At the PBEsol ΔSCF on r2SCAN+rVV10 geometries level, a surface N atom (bonded to Si, and to C of the adsorbate; 1.3 Å above the adsorbate-free surface's top heavy atom) beside reacted CF4 (split into CF2 (on N) and 2 × F (on Si)) on clean β-Si3N4(0001) surface (θ = 0.67 nm⁻²) (remark: its lab check passed, but had no case like this; the surface is metastable, as it has a lower form; other products may be lower) shows an E_B(N 1s) (adsorbate-free surface E_vac = 0, calibrated to one experimental line) of 404.24 eV and a N 1s BE shift from the substrate signal of 1.42 eV.